We ran r²SCAN + a Boltzmann size-effect model on AlB2-type niobium diboride ((10-11) top surface, current in that plane and perpendicular to [-12-10], single crystal with fully diffuse surfaces) (remark: not checked against measurements; its bulk resistivity comes from a calculation that missed its lab check) and found that its electrical resistivity at T = 295 K for a square cross-section interconnect line with 5 nm width is 20.8 uOhm cm, its electrical resistivity at T = 295 K for a square cross-section interconnect line with 10 nm width is 15.2 uOhm cm and its electrical resistivity at T = 295 K for a square cross-section interconnect line with 20 nm width is 12.3 uOhm cm.
When the reaction O-H* + MoCl5 → O-MoCl4* + HCl at a full inhibitor layer of acetic acid (bound by AcOH + OH* → C2H3O2* + H2O; 5.6 per nm²), less one molecule per cell, on Cu2O(100) surface bearing 5.6 bridging OH groups per nm², representing the native oxide of copper (1.43 nm² cell) is calculated with r²SCAN+rVV10 (remark: an unconfirmed saddle), the net Bader charge of the reacting O atom at the TS is -1.12 e, the net Bader charge of the reacting H atom at the TS is 0.46 e, the net Bader charge of the reacting Mo atom at the TS is 1.98 e and the net Bader charge of the reacting Cl atom at the TS is -0.43 e.
We ran TASK on r²SCAN geometries on InGaZnO4 (space group R3m) doped with 3.1×10²¹ cm⁻³ Zr on 25% of the In sites (crystal with Ga and Zn in separate layers, periodic array of neutral dopants, at the undoped r2SCAN lattice, no spin-orbit coupling) (remark: the same calculation in HSE06 missed its lab check) and found that its calculated Eg(charged) − Eg(neutral) for the undoped host with as many extra electrons in jellium is -0.074 eV, its optical band gap widening (undoped host, same electron concentration, jellium background) is 1.866 eV, its optical mass of the pristine host at the same free-electron density with compensating jellium is 0.649 m0 and its bare plasma energy of the jellium-doped host at the same electron density is 2.55 eV.
We ran optB88-vdW//rev-vdW-DF2 on Ti(CH3CH(CH2)CH3)I3 on Al-terminated Al3Ti(110) (remark: the same calculation in rev-vdW-DF2 missed its lab check) and found that its reaction energy to form it from solid titanium and gaseous CH4, HI and H2 is -3.36 eV.
When the reaction [C2H3O2]* + AlMe2(OiPr) → Me* + [C2H3O2]AlMe(OiPr)* (AlMe2(OiPr) = isopropoxodimethylaluminium) at a full inhibitor layer of acetic acid (bound by AcOH → C2H3O2* + ½ H2; 7.6 per nm²), less one molecule per cell, on Ru(0001) (clean surface) (1.57 nm² cell) is calculated with optB88-vdW//r²SCAN+rVV10 (remark: not checked against measurements), the ΔE‡ relative to the separated reactants is -0.53 eV, the ΔE‡ (from the adsorbed state) is 0.41 eV and the final-state energy with products adsorbed, relative to reactants at infinite separation is -1.81 eV.
We ran r²SCAN+rVV10 on Zn adatom on freestanding 1H-MoS2 (monolayer) with one Mo atom substituted by Nb (where it lands, in a periodic sheet of 81 atoms) and found that its highest occupied level relative to vacuum on the atom side is -5.64 eV and its absolute LUMO level on the vacuum scale, atom side is -4.59 eV.
We ran ωB97M-V//ωB97X-D3(BJ) on SOCl2⁻(g) → SCl2⁻(g) + O(g) (remark: not checked against measurements) and found that its ΔE of dissociation at 0 K is 4.80 eV.
We ran rev-vdW-DF2 on OH adsorbed on Si-terminated MnP-type RhSi(011) (axes b < a < c) and found that its q_Bader(ads) is -0.80 e, its adsorbate-induced work function change, one adsorbate per 1.58 nm² is 0.04 eV and its highest-frequency harmonic mode of the adsorbate is 3691 cm-1.
We ran RPBE on r²SCAN geometries on the point defect Cu(O) in iridium oxide (P42/mnm) (rich limits set by the pure elements or spontaneous vacancies, ignoring other compounds) (remark: not checked against measurements; a structure wasn't relaxed in its final electronic state) and found that its heat of solution of bulk copper at the Ir-rich limit is 3.40 eV and its heat of solution of bulk copper at the O-rich limit is 4.32 eV.
We ran ωB97X-D3(BJ) on gaseous TeCl(SH)⁺ (doublet, cation of: chloro(sulfanyl)tellurium) and found that its harmonic frequency ω_1 (of 6 modes, lowest first) is 140 cm-1, its harmonic frequency ω_2 (of 6 modes, lowest first) is 217 cm-1, its harmonic frequency ω_3 (of 6 modes, lowest first) is 433 cm-1, its harmonic frequency ω_4 (of 6 modes, lowest first) is 448 cm-1, its harmonic frequency ω_5 (of 6 modes, lowest first) is 819 cm-1 and its harmonic frequency ω_6 (of 6 modes, lowest first) is 2698 cm-1.
We ran r²SCAN+rVV10//rev-vdW-DF2 on SiI3CH3* dissociation to SiI2CH3* + I* on Si-terminated PtSi(011) (cell axes ordered b < a < c) (remark: not checked against measurements) and found that its surface reaction energy ΔE, each adsorbate in its own cell is -1.86 eV.
We ran PW6B95-D3(BJ)//ωB97X-D3(BJ) on an intermediate of the gas-phase ligand exchange Rh(CH2CHCH2)(CO)2 + AlCl3 → RhCl(CO)2 + Al(CH2CHCH2)Cl2 (singlet, with both the old and the new bonds) (remark: not checked against measurements) and found that its enthalpy at 298 K with respect to the infinitely separated reactants is -65.4 kJ/mol.
When the CsCl-type RuAl(110) / about 10 Å of melt-quenched Ti3SiN4 / CsCl-type RuAl(110) junction (the lowest in energy of 3 small samples, listed from the bottom up, close-packed rows parallel) is calculated with GGA-PBEsol (remark: the same calculation in r2SCAN missed its lab check; a learned potential made the glass), the rigid work of separation at the weakest rigid cut is 4.28 J/m2, the relaxed separation work at the cut weakest under rigid separation is 3.13 J/m2, the rigid work of separation (between the lower RuAl and the Ti3SiN4) is 4.28 J/m² and the rigid work of separation (between the Ti3SiN4 and the upper RuAl) is 4.60 J/m².
When the 8-formula-unit perovskite SrHfO3 cell containing 1 Y and 1 Nb in place of Hf atoms (lowest arrangement found, stress-free, space group P-1, pseudocubic axes a ≤ b ≤ c, single domain at 0 K and fixed strain) is calculated with GGA-PBEsol (remark: not checked against measurements), the large-signal permittivity along a over ±1 MV/cm is 49.7, the induced polarization along the a axis at E = 1 MV/cm is 4.31 μC/cm² and the ESD at 1 MV/cm along a is 2.11 J/cm³.
We ran ωB97M-V//ωB97X-D3(BJ) on the gas-phase dissociation InMe2(OAc) → InMe2 + OAc (remark: not checked against measurements) and found that its D_0 is 4.66 eV.
When an ordered monolayer of the thiol C8H18S (R-SH → RS* + ½ H2, R = octyl) on adsorbate-free Ag(111) surface (3.97 molecules per nm², 2 per cell) is calculated with rev-vdW-DF2 (remark: not checked against measurements; without the metal adatoms that real thiolates bind), the SAM formation energy per molecule vs the unfunctionalized surface and gas-phase precursor (negative if exothermic) is -1.28 eV and the area-normalised energy of reaction between the uncoated substrate and the vapour (negative when exothermic) is -5.1 eV/nm².
We ran r²SCAN + transition-state theory with r²SCAN vibrations on AlZr (Cmcm) (0.2 at.% excess Al) (remark: this method missed its lab check on diffusion in compounds; a lower path may exist) and found that its diffusion activation energy Q in the c direction at 300 °C for net transport of entire formula units (not tracer diffusion) is 3.74 eV, its log10 of the mass-transport (not tracer) diffusion coefficient of whole formula units in cm²/s at 100 °C along the c axis is -53.4, its log10 of the mass-transport (not tracer) diffusion coefficient of whole formula units in cm²/s at 300 °C along the c axis is -36.1, its log10 of the mass-transport (not tracer) diffusion coefficient of whole formula units in cm²/s at 400 °C along the c axis is -31.1, its pre-exponential term of the formula-unit diffusion coefficient for net transport in the c direction (not a tracer diffusivity) is 0.0006 cm²/s and its diffusional activation volume, net transport of stoichiometric formula units rather than tracer, c direction is 0.94 atomic volumes.
We ran r²SCAN+rVV10 on AsH3 adsorbed on OH-terminated 4H-SiC(0001), with one OH on each top Si atom (coverage 1.02 per nm², intact) (remark: an idealized termination) and found that its surface preparation energy (distortion to the adsorption geometry) is 0.01 eV, its adsorbate contribution to the deformation energy is 0.00 eV, its interaction energy between the distorted adsorbate and distorted surface is -0.22 eV, its nonlocal dispersion contribution to the adsorption energy is -0.13 eV, its ΔZPVE upon adsorption is 0.03 eV and its largest harmonic wavenumber of the adsorbed species is 2201 cm-1.
When the elementary step *HfHN → *HfH + *N on the Hf/N-terminated (100) facet of HfN is calculated with harmonic transition-state theory on optB88-vdW//rev-vdW-DF2 (remark: the same calculation in rev-vdW-DF2 missed its lab check on barriers; the program warned about an electronic state; the saddle has no imaginary mode on a rigid slab), the log10(kf/s⁻¹) at 200 °C is -17.0, the log10(kf/s⁻¹) at 300 °C is -11.9, the log10(kf/s⁻¹) at 400 °C is -8.3 and the log10 kb (s⁻¹ per site, unit coverages) at 300 °C is 12.8.
We ran HSE06-D3//r²SCAN+rVV10 on HfCp2Me2 adsorbed on bare α-MoO3(010) (coverage 0.77 per nm², intact) (remark: not checked against measurements; the program warned about an electronic state; partly dissociated, with a bond stretched by over 18%; the gap nearly closes, so it's sensitive to the cell and method; at best metastable, as a reacted form is lower in r2SCAN+rVV10) and found that its binding energy to the surface (negative if bound) is -1.58 eV.
When the first transition state in the aqueous cleavage of the Si-N bond of Si(NH2)2-NH in the ring Si(NH2)2NH(SiH2NH) (a cluster model of silicon nitride) by OH⁻ (3 further explicit waters, etchant at 1 mol/L, associative path; at this point: Si-O forms and H transfer) is calculated with B3LYP-D4/C-PCM, the Si–N(leaving group) distance is 1.755 Å, the imaginary frequency magnitude is 95 cm-1, the bond-forming Si–O distance is 2.297 Å and the angle between the incoming and leaving groups at the reaction center is 85 °.
We ran r²SCAN+rVV10 on a polar o-phase (Pca21) ZrO2 (110) film with 16 layers of metal ions and vacuum on both sides (polar axis c, bare) (remark: the same calculation in HSE06 missed its lab check; the k-mesh can miss a band edge) and found that its IP (bulk VBM, average of both sides) is 6.11 eV.
When the etch reaction AlF3(s) + 2 Hdmae(g) → AlF(dmae)2(g) + 2 HF(g) (dmae = 2-dimethylaminoethoxide) of solid AlF3 (R-3c) is calculated with r²SCAN+rVV10, the overall reaction energy, normalized per atom removed is 2.35 eV.
We ran harmonic transition-state theory on r²SCAN+rVV10//rev-vdW-DF2 on decomposition of adsorbed CHNH2 to adsorbed NH2 and adsorbed CH on Al/Co-terminated CoAl(110) (remark: the same calculation in rev-vdW-DF2 missed its lab check on barriers; the slab's lower magnetic state isn't used) and found that its log10(kf/s⁻¹) at 200 °C is 6.9, its log10(kf/s⁻¹) at 300 °C is 8.1, its log10(kf/s⁻¹) at 400 °C is 9.0 and its log10 kb (s⁻¹ per site, unit coverages) at 300 °C is 1.2.
When H diffusing interstitially in tungsten mononitride (Pm-3m) (no tunneling, under 1 bar of H2, as if the solution stayed dilute and no compound formed) is calculated with PBEsol + harmonic transition-state theory on rescaled r²SCAN geometries and vibrations (remark: not checked against measurements; beyond the dilute limit, so only a formal value), the log10 P (permeability in atoms/m/s, T = 100 °C) is -0.6.
When a peroxy linkage formed by self-trapped holes (charge state +2) in an amorphous oxide of In and Zn in the atomic ratio 5:1 (on atoms within a few Å of an O site at the top of the valence band, originally bonded to Zn at 1.97 Å, Zn at 1.99 Å, In at 2.11 Å, In at 2.28 Å) is calculated with DD-PBE0 (remark: a learned potential made the glass; not checked against measurements, and a related check on crystals missed; a single hole may be bound too weakly; one site in one model), the effective U parameter (correlation energy) is -0.67 eV.
We ran ωB97X-D3(BJ) on gaseous ReF⁺ (sextet, cation of: rhenium monofluoride) and found that its Hirshfeld charge of the rhenium atom is 1.11 e, its Hirshfeld charge of the fluorine atom is -0.11 e, its Hirshfeld spin density on Re is 4.79 and its Hirshfeld spin density on F is 0.21.
When *CHCHCCCH2CHC → *CCHCH2CCCHC + *H over Ir(111) is calculated with RPBE//rev-vdW-DF2 (remark: not checked against measurements), the surface reaction energy ΔE, each adsorbate in its own cell is 0.32 eV.
We ran PBE0-D3(BJ)//ωB97X-D3(BJ) on gaseous RuF2Cl⁺ (quintet, cation of: chlorodifluororuthenium) (remark: a ground state's spin is unsure) and found that its electronic energy of the triplet state with respect to the quintet state is 0.14 eV.
When the point defect B(Si) in nickel disilicide (Fm-3m) is calculated with PBEsol + defect scattering theory (remark: not checked against measurements; the real crystal may never be dilute in its defects), the dilute-limit defect resistivity per at.% is 0.928 μΩ cm per at.%.
We ran r²SCAN+rVV10//rev-vdW-DF2 on the reaction cyclo[C(C)CCHCHCH]* → cyclo[CCCHCHCH]* + C* on Al/Ni-terminated NiAl(110) (remark: the same calculation in rev-vdW-DF2 missed its lab check) and found that its activation barrier relative to the adsorbed reactant is 0.87 eV.
When an O vacancy with added 2 H near the interface of amorphous SiO2 on amorphous InGaZnO4 (model 2) (5.7 Å into the amorphous SiO2 from interface 2) is calculated with HSE (remark: one site in one model), the integrated spin density in charge state +2 is 0.00 μB.